Calculated properties

With DFT-PBE, we obtain for stishovite (silica) [#136] an energy relative to the P1 structure of 160.5 meV/atom.